Computed values

compound; case; method; remark; result
otherwise clean Si(001)-(2×1) with one C substituent in the nearest equivalent top site unbonded to the site; "reaction SiH3* → SiH2* + H* (decomposition of an adsorbed fragment; the group's H moves to a surface Si atom that is three or more bonds from its site, and its Si atom bonds to a surface Si atom that is bonded to its site) at the two atoms of one dimer (Si-SiH3 and Si-H), 2.36 nm² surface cell"; r2SCAN+rVV10; "a bare dimer is flat rather than buckled in some state; other bonds change too; the product isn't quite the equation's"; zero-point correction to the reaction energy -0.01 eV
amorphous Si2N2O surface with 1.7 NH2/nm², 3.4 OH/nm² and 3.4 NH/nm²; etch step (*NH)2(*O)Si(OH) + H2O(g) → (*NH)(*O)Si(OH)2 + *NH2 (H2O breaking the Si-N back bond), fourfold-coordinated Si, initially 1.62/1.66 Å from its O neighbors and 1.70/1.73 Å from its N neighbors, 1.73 Å bond dissociates, 1.18 nm² simulation cell; r2SCAN+rVV10; "its edge-sharing tetrahedra may be unusually reactive; one patch of a glass that a learned potential made; one site of one small amorphous model; the surface is metastable, as it has a lower form"; zero-point correction to the reaction energy (from the separated reactants to the product) 0.13 eV
otherwise hydrogen-covered silicon (001)-(2×1) surface with SB steps in the nonrebonded configuration; reaction GaCl3(g) → GaCl2* + Cl* (dissociative adsorption) at two neighbouring atoms of a step's edge (bare Si and bare Si), 4.73 nm² surface cell; r2SCAN+rVV10; -; zero-point correction to the reaction energy (from the separated reactants to the product) 0.04 eV
(001)-oriented silicon with an otherwise bare 2×1 surface and rebonded SB step edges; reaction CH3* + H* → CH4(g) (recombinative desorption) at two neighbouring rebonded atoms at a step's foot (Si-CH3 and Ge-H), 4.73 nm² surface cell; r2SCAN+rVV10; "other bonds change too; the steps were kept buckled, though a level form with spins is lower in some methods"; zero-point correction to the reaction energy (to the separated products) 0.00 eV